First-principles data

## VMn2Si in P4/mmm, +3% biaxial strain in the (001) plane, other dimensions held
PBEsol+SOC results
density of states within about 0.2 eV of the Fermi energy: 0.773 states/eV per atom
largest atomic spin magnetic moment: 0.639 μB
largest absolute orbital contribution to an atom's magnetic moment: 0.012 μB

## GeSeTe in Immm, at 3 GPa
HSE06+D3(BJ) results
density of states within about 0.2 eV of the Fermi energy: 0.118 states/eV per atom

## Sb₂Se₃ in R-3m, No. 166, at 2 GPa
DFT (PBEsol) results
remark: doubtful
density of states within about 0.2 eV of the Fermi energy: 0.433 states/eV per atom

## Cu₅Zn₂Ni in Pmmm, No. 47
MS2 results
density of states within about 0.2 eV of the Fermi energy: 0.361 states/eV per atom